DFT results

Compound; Case; Theory; Result
third intermediate in the aqueous cleavage of the Si-Si bond of SiH3-SiH3 (a cluster model of silicon) by F⁻; "1 further explicit water, etchant at 1 mol/L, associative path; at this point: with the bond broken and a new group on the center"; ωB97M-V/SMD//B3LYP-D4; "charge of the central Si in Knizia's intrinsic atomic orbital scheme 1.06 e; IAO atomic charge on the departing Si atom -0.27 e"
fourth transition state in the aqueous cleavage of the Si-Si bond of SiF3-SiH2OH (a cluster model of silicon) by HF2⁻; "3 further explicit waters, etchant at 1 mol/L, associative path; at this point: Si-O forms"; ωB97M-V/SMD//B3LYP-D4; "charge of the central Si in Knizia's intrinsic atomic orbital scheme 2.09 e; IAO atomic charge on the departing Si atom 0.14 e; bond order (Wiberg) of the nascent Si–O bond 0.05"
third transition state in the aqueous cleavage of the Si-Si bond of Si(SiH3)(OH)2-SiH3 (a cluster model of silicon) by F⁻; "no further explicit waters, etchant at 1 mol/L, associative path; at this point: H transfer"; ωB97M-V/SMD//B3LYP-D4; "charge of the central Si in Knizia's intrinsic atomic orbital scheme 1.59 e; IAO atomic charge on the departing Si atom -0.08 e"
the second intermediate in the aqueous cleavage of the Si-Si bond of SiHF2-SiH3 (a cluster model of silicon) by F⁻ with NH4⁺; "3 further explicit waters, etchant at 1 mol/L, its parts already together, associative path; at this point: with the bond broken and a new group on the center"; ωB97M-V/SMD//B3LYP-D4; "charge of the central Si in Knizia's intrinsic atomic orbital scheme 1.79 e; IAO atomic charge on the departing Si atom -0.25 e; new-bond Si–O Wiberg index 0.57"